Experiment gives FeF3 (Fd-3m) an ordered moment of 3.32 μB (pyrochlore, for Fe, neutron diffraction). Experiment gives FeF3 (R-3c) a saturation magnetisation of 0.004 T (300 K, weak ferromagnetic moment). According to r²SCAN, pyr-FeF3 has a maximum on-site magnetic moment of 4.01 Bohr magnetons, a magnetic polarization J of 0.00 T and a lowest energy among non-FM spin configurations, referenced to FM of -117 meV per magnetic atom. At the r2SCAN+U level, CuMn2F6 [P-1] shows a maximum on-site magnetic moment of 4.29 Bohr magnetons, a magnetic polarization J of 0.94 T and a lowest energy among non-FM spin configurations, referenced to FM of -41 meV per magnetic atom. At the r2SCAN+U level, Ra2FePdO6 [R3m] (remark: the magnetic order is undecided) shows a maximum on-site magnetic moment of 3.77 Bohr magnetons, a magnetic polarization J of 0.33 T and a lowest energy among non-FM spin configurations, referenced to FM of 1 meV per magnetic atom. According to r²SCAN, Y2Mn3S6 [C2/m] has a maximum on-site magnetic moment of 4.36 Bohr magnetons, a magnetic polarization J of 0.00 T and a lowest energy among non-FM spin configurations, referenced to FM of -18.2 meV per magnetic atom.